Computed values

## Ba₆Ga₂O in No. 14
r2SCAN results
DOS at EF: 0.75 per eV per atom

## C9H14Br4 in P-1
r2SCAN+rVV10 results
splitting of the top two valence bands: 0.01 eV